{"formula": "beta-silicon nitride", "sg": "P63/m, hexagonal", "case": "Sb_N, at the N site with 3 Si neighbors (average distance 1.74 Å), spin moment 0 μB in the +4 charge state and 1 μB in the +3 charge state", "xc": "r²SCAN", "remark": "it has rearranged away from the named sites; an unsure charge correction; one charge would lose its carrier to a band; such energies were too low in their lab check", "vertical emission energy if radiative (electron capture at charge +4) [eV]": 4.70, "vertical photoionization energy (hole release from charge +4) [eV]": 0.29}
{"formula": "Si(100)-(2×1) with 0.5 ML OH and 0.5 ML H (one of each on every dimer, OH all on one side of the row)", "case": "band of the bend of OH bonded to Si (2 modes per cell) at the reacting site before the step O-H* + MoO2Cl2 → O-MoO2Cl* + HCl, cell area 1.2 nm²", "xc": "r²SCAN+rVV10", "remark": "not checked against measurements; this method's intensities are noisy on Si and Ge, and weak ones by twofold or more", "infrared intensity (per cell, field normal to the surface) [km/mol]": 73}
{"formula": "amorphous In-Ga-Zn-O (In:Ga:Zn = 3:1:2)", "case": "O atom (bonded to 4 In at 2.15 to 2.34 Å), defect-free quenched configuration #7", "xc": "r²SCAN", "remark": "such values missed their lab check; a learned potential made the glass", "quadrupole coupling C_Q of ¹⁷O [MHz]": -1.62, "field-gradient asymmetry η": 0.41}
{"formula": "C-type dysprosium oxide", "case": "Y_Dy, substitutional site 8a, coordination number 6 with O ligands, mean bond length at the site 2.28 Å", "xc": "r²SCAN", "remark": "this charge state isn't settled", "distance from the Y atom to its nearest neighbour, O (charge +1) [Å]": 2.21, "displacement of the Y atom from the lattice site (charge +1) [Å]": 0.09}
{"formula": "SiI2(CH3)2* dissociation to SiI(CH3)2* + I* at the (110) surface of molybdenum", "xc": "optB88-vdW//rev-vdW-DF2", "remark": "the same calculation in rev-vdW-DF2 missed its lab check; it probably has a faster way to split; further bonds break past the saddle", "activation barrier from the adsorbed reactant [eV]": 0.02, "energy of the transition state relative to the gas-phase reactant [eV]": -1.49}
{"formula": "Sb(NMe2)3 adsorbed on hydroxylated α-Al2O3(0001), with 15.3 bridging OH per nm²", "case": "molecular adsorbate, areal density 0.73 nm⁻²", "xc": "r²SCAN+rVV10", "shortest hydrogen bond (O-H···N, from the surface's H to the acceptor) [Å]": 1.87, "largest change in Sb-N bond length on adsorption [Å]": 0.037, "largest change in C-N bond length on adsorption [Å]": 0.013}
{"formula": "amorphous InGaZnO4 quenched at 3 K/ps", "case": "O atom (bonded to 1 In, 2 Ga and 1 Zn; 2.64 Å from the defect) at an O vacancy holding one H (charge -1; as H on metal; the missing O was bonded to 2 Ga and 2 Zn; nearest metals Zn at 1.3 Å, Zn at 1.6 Å, Ga at 2.3 Å, In at 2.8 Å and Ga at 3.2 Å)", "xc": "LAK on r²SCAN geometries", "remark": "such values missed their lab check; a learned potential made the glass; it may ionize in a larger cell; metals trap two of the electrons, and in HSE06 such forms are almost never as stable as charge +1", "quadrupole coupling C_Q of ¹⁷O [MHz]": 3.36}
{"formula": "amorphous ternary oxide containing indium and gallium in a mole ratio of 1 to 1", "case": "O atom (bonded to 2 In and 2 Ga; 2.69 Å from the defect) at an O vacancy (charge 0; the missing O was bonded to 1 In and 3 Ga; nearest metals In at 1.5 Å, Ga at 1.6 Å, Ga at 2.7 Å, Ga at 2.7 Å and Ga at 3.1 Å)", "xc": "r²SCAN", "remark": "such values missed their lab check; a learned potential made the glass; includes a lasting rearrangement of the glass", "quadrupole coupling C_Q of ¹⁷O [MHz]": -3.06, "field-gradient asymmetry η": 0.52}
{"formula": "gas-phase dissociative ionization e⁻ + SnH(NMe2)2 → SnH(NMe2)⁺ + NMe2 + 2 e⁻", "xc": "PBE0-D3(BJ)//ωB97X-D3(BJ)", "remark": "not checked against measurements", "thermochemical threshold energy at 0 K [eV]": 8.60}
{"formula": "bare W(110)", "case": "tetrakis(ethylmethylamido)hafnium adsorbed on a full inhibitor layer of (dimethylamino)trimethylsilane (bound by SiMe3(NMe2) → SiC5H14N* + ½ H2; 2.0 per nm²), less one molecule per cell,, 1.48 nm² cell", "xc": "rev-vdW-DF2//r²SCAN+rVV10", "remark": "not checked against measurements", "molecular adsorption energy (negative if bound) [eV]": -1.65}
{"formula": "amorphous In-Ga-Zn-O (In:Ga:Zn = 1:3:2)", "case": "Ga atom (bonded to 4 O; 2.37 Å from the defect) at interstitial H (charge -1; as a hydroxyl; nearest metals Ga at 2.4 Å, Ga at 2.4 Å, In at 2.6 Å, In at 2.6 Å and Ga at 3.0 Å)", "xc": "LAK on r²SCAN geometries", "remark": "such values missed their lab check; a learned potential made the glass; it may ionize in a larger cell; metals trap two of the electrons, and in HSE06 such forms are almost never as stable as charge +1", "quadrupole coupling C_Q of ⁷¹Ga [MHz]": 17.8}
{"formula": "(101)-oriented α-cristobalite SiO2 with a single-silanol surface concentration of 4.9 × 10¹⁴ cm⁻²", "case": "Cl atom (in C3H8ClOSi; bonded to Si) of the adsorbed product of the step O-Si(nPr)Cl2* + H2O → O-Si(nPr)Cl(OH)* + HCl (earlier: Si(nPr)Cl3 binds at O-H and loses Cl as HCl), coverage = 0.61/nm2", "xc": "PBEsol ΔSCF on r²SCAN+rVV10 geometries", "remark": "its lab check passed, but had no case like this; the product may have lower forms", "core-level Cl 2p3/2 binding energy (from the vacuum level of the adsorbate-free surface, calibrated to one measured line) [eV]": 205.39}
{"formula": "p(2×2)-O/Ir(111) (0.25 ML, fcc hollow)", "case": "intact adsorbed Ru(EtCp)2, coverage = 0.98/nm2", "xc": "r²SCAN on r²SCAN+rVV10 geometries", "remark": "partly dissociated, with a bond stretched by over 18%", "work function with the adsorbate [eV]": 3.70}
{"formula": "Ru(0001) with adsorbed CH3CH2OH", "xc": "optB88-vdW//rev-vdW-DF2", "remark": "the same calculation in rev-vdW-DF2 missed its lab check on binding energies", "harmonic free energy of adsorption at 10 Pa (200 °C) [eV]": 0.32, "harmonic free energy of adsorption at 10 Pa (300 °C) [eV]": 0.56, "harmonic free energy of adsorption at 10 Pa (400 °C) [eV]": 0.80}
{"formula": "amorphous In-Ga-Zn oxide (In:Ga:Zn = 3:2:1)", "case": "In atom (neighbours O at 2.05, 2.13, 2.17, 2.26 and 2.29 Å; nearest metal Zn at 3.09 Å; 4.66 Å from the defect) at an O vacancy (charge +1; the missing O was bonded to 3 In and 1 Ga; nearest metals In at 1.9 Å, In at 2.3 Å, In at 2.5 Å, Ga at 2.8 Å and In at 3.8 Å)", "xc": "LAK on r²SCAN geometries", "remark": "not checked against measurements; a learned potential made the glass; it may ionize in a larger cell; the isotropic part lacks core polarization; this form is never the stable one in HSE06", "isotropic ¹¹⁵In hyperfine coupling [MHz]": 235, "principal ¹¹⁵In hyperfine value (smallest in size) [MHz]": 231, "principal ¹¹⁵In hyperfine value (middle in size) [MHz]": 232, "principal ¹¹⁵In hyperfine value (largest in size) [MHz]": 242}
{"formula": "polar orthorhombic (Pca21) Hf0.5Zr0.5O2 with Y on 12.5% of the cation sites, Ge on 6.25% of the cation sites and compensating vacancies on 3.12% of the O sites", "case": "stress-free, one quasi-random Hf13Zr13Y4Ge2O62 cell, single domain, axis 1 the long one and 3 along the polarization as counted from fluorite", "xc": "r²SCAN", "remark": "not checked against measurements", "elastic constant C44 [GPa]": 62, "elastic constant C55 [GPa]": 61, "elastic constant C66 [GPa]": 92}
{"formula": "short-circuited Pt(001)/PbTiO3(001)/Pt(001) capacitor with a tetragonal P4mm film", "case": "17 cation planes thick, ending in TiO2, fcc Pt strained to fit the film, abrupt single-domain model, with Hf in place of all the outermost cations at its top interface", "xc": "PBEsol on r²SCAN+rVV10 geometries", "remark": "not checked against measurements; a band edge may be pinned at the Fermi level; such voltages were far off in lab checks, mostly with the wrong sign", "built-in voltage (top electron barrier minus bottom, at zero displacement field) [V]": 0.31}
{"formula": "ZrO2 glass", "case": "reaction Zr-O + H2 → Zr-H + H-O of one molecule with one Zr-O bond, lowest located in a site search for this bond type", "xc": "PBE0-D3(BJ) on r²SCAN+rVV10 geometries", "remark": "barely checked against measurements; a learned potential made the glass; probably about 0.2 eV too low, to judge by coupled cluster on molecules; the search is unsure in glasses with a metal; the attacked bond doesn't fully break; a higher saddle may lie on the way", "transition-state energy (relative to the free gas and the empty glass) [eV]": 0.85}
{"formula": "4H-silicon carbide", "sg": "P63mc, hexagonal", "case": "Ge_C, polytype: 4H, site: C (hexagonal), charge: +1, unpaired electrons: 1", "xc": "PBEsol", "remark": "rough, as its electronic state depends on the k-points", "distance from Ge to Si (the nearest Si) [Å]": 2.19, "distance from Ge to Si (the 2nd to 4th nearest Si) [Å]": 2.20}
{"formula": "dissociation of adsorbed SiClI2 into SiClI* and I* on Si-terminated t-WSi2(112) (tetragonal)", "xc": "rev-vdW-DF2", "remark": "this method missed its lab check; the top lies below the separated reactants or products", "activation barrier from the adsorbed reactant [eV]": -0.01}
{"formula": "ZrCl4 adsorbed on the clean GaAs(110) surface", "case": "molecular adsorbate, areal density 0.74 nm⁻²", "xc": "ωB97M-V//r²SCAN+rVV10", "remark": "the same calculation in r2SCAN+rVV10 missed its lab check", "adsorption energy (negative if bound) [eV]": -1.32}
{"formula": "bare TiN(100)", "case": "reaction Zr(NMe2)4 → Zr(NMe2)3* + NMe2* (Zr(NMe2)4 = tetrakis(dimethylamido)zirconium), 1.16 nm² cell, gas at 10 Pa", "xc": "transition-state theory on optB88-vdW//r²SCAN+rVV10", "remark": "r2SCAN+rVV10 missed its lab check on sticking probabilities; crowded by its periodic images; with estimated vibrations", "log10 of the rate constant of the reaction from the adsorbed state in s⁻¹ (250 °C)": 2.1}
{"formula": "aqueous conversion of [AsCl3] (trigonal pyramidal, singlet) to [AsCl3(H2O)] (seesaw, singlet)", "case": "reaction balanced with liquid water", "xc": "r²SCAN-D4/SMD//B3LYP-D4 with no outer waters", "remark": "not checked against measurements", "standard Gibbs energy change at 25 °C [kJ/mol]": 8.9}
{"formula": "a-HfO2/a-In3GaZn2O8 stack", "case": "O atom (bonded to 1 Ga at 1.86 Å, 1 Zn at 1.99 Å and 2 In at 2.20 to 2.25 Å; 1.7 Å into the amorphous In3GaZn2O8 from the interface) in a stack", "xc": "r²SCAN ΔSCF on HSE06 geometries", "remark": "atoms' shifts narrowly missed their lab check; one small model of the interface", "core-level O 1s binding-energy shift (relative to the mean line inside the amorphous In3GaZn2O8) [eV]": 0.71}